First-principles data

Compound, Symmetry, System, Method, Result
tetragonal ZrOS, -, uniaxially strained by +2% along [110], HSE06@PBE, calculated E_g (direct) 1.847 eV
monoclinic Ga3AlB2N6, "Cm, #8", -, rSCAN, hole effective mass (harmonic mean over directions) 0.658 m0